Calculated properties

Compound & Space group & Method & Result \\
\hline
CrRh$_5$Pd$_2$ & No. 139 & r2SCAN & λ$_{dip}$ (reflectance) 470 nm; R at the reflectance dip 72 % \\
TiNb$_4$S$_8$ & No. 194 & r2SCAN & density ρ 4.71 g/cc \\
LaYPd4 & F-43m & r2SCAN & unscreened plasma energy of the conduction electrons 2.96 eV; lowest plasmon frequency 9.93 eV; negative of the ratio of the real to the imaginary part of the permittivity at 633 nm 0.27; absorptance averaged over the solar spectrum in the opaque limit 40 %; visible light transmittance of a 10 nm film 25 %; ⟨ε$_2$^inter⟩ (800–2500 nm) 46 \\
BaPtV$_2$O$_8$ & No. 147 & r2SCAN & average QTAIM atomic volume of Ba 24.1 Å³; average QTAIM atomic volume of Pt 12.0 Å³; average QTAIM atomic volume of V 7.7 Å³; average QTAIM atomic volume of O 15.2 Å³ \\
TeSeF & No. 2 & r2SCAN+rVV10 & theoretical band gap 0.00 eV \\
C$_9$H$_7$BrCl$_3$N$_3$ & No. 4 & r2SCAN+rVV10 & electron effective mass m* 2.60 m_0 \\
TiPdCu$_2$Zn & No. 11 & r2SCAN & net spin moment 0.05 Bohr magnetons per atom \\
Sr$_5$PdP & No. 11 & r2SCAN+rVV10 & principal EFG component V$_{zz}$ at the P site -2.02 ×10²¹ V/m²; EFG asymmetry (P) 0.47 \\